[GGA-PBE] orthorhombic CuS: E_form = -0.20 eV/atom [measured: CuS (hexagonal, P63/mmc): formation enthalpy = -53 kJ/mol, or -0.275 eV/atom]